Computed values

We ran DFT-PBE on CoPtGeSi [Pmm2] and found that its mass density is 10.56 g cm⁻³, its average nearest-neighbour interatomic distance is 2.388 Å, its lattice parameter c is 5.012 Å and its ⟨d⟩ from the Pt site to its 10 NNs is 2.684 Å.

We ran CHGNet 0.3.0+D3(BJ) (machine-learned potential) on Mg₂SSe [R3m] and found that its G_VRH is 4.93 GPa, its aggregate Young's modulus Y (VRH) is 14.25 GPa, its elastic stiffness constant C11 is 48.61 GPa, its elastic stiffness constant C12 is 38.68 GPa, its elastic stiffness constant C13 is 39.61 GPa and its elastic stiffness constant C33 is 71.07 GPa.

When WZrC₂ [R-3m] is calculated with MACE-MPA-0 (machine-learned potential), the average volume per atom is 11.5 Å3/atom.

When Ga4PBi2Sb [I-42m] (+1.5% uniaxial strain along [001]) is calculated with PET-MAD-S 1.6 (machine-learned potential), the strain energy is 1.109 meV/atom and the uniaxial stress (+ tensile, − compressive) is 0.816 GPa.

Measurements on PtP2 (Pa-3) find a density of 9.25 g/cm³ (pyrite) and a = 5.69 Å (C2 (pyrite type), diffraction). When pyrite-type platinum diphosphide [Pa-3] is calculated with DFT-r2SCAN, the mass density is 9.096 g cm⁻³, the average nearest-neighbour interatomic distance is 2.257 Å, the lattice constant a is 5.726 Å and the ⟨d⟩ from the P site to its 4 NNs is 2.349 Å.

We ran DFT-PBEsol on MnOTe [Imm2] (+1% biaxial strain in the (001) plane) and found that its magnetization M is 0.00 μ_B/atom.

When NaTe₂O₆ [Fd-3m] is calculated with MACE-MPA-0 (machine-learned potential), the aggregate compressional wave velocity V_P is 5.889 km/s, the aggregate shear-wave velocity V_S is 3.403 km/s and the Θ_D (elastic) is 446.0 K.

When Cd2Sb2Te5 [P-3m1] (+2.25% uniaxial strain along [11-20]) is calculated with DFT (LDA), the average volume per atom is 29.2 Å3/atom.